vacuum-separated ZrO2 (112) slab containing 8 cation planes and constructed from the tetragonal structure (space group P42/nmc), Miller indices refer to a 3.6 × 3.6 × 5.2 Å cell, 3 O per 37 Å² cell on each surface replaced by 2 F each by r2SCAN on r2SCAN+rVV10 geometries (remark: not checked against measurements; the bare film is only metastable; it may have no barrier to the lower form; only metastable) => energy change from the bare film (per O replaced by 2 F, taking up HF and giving off H2O, negative if favorable) -2.262 eV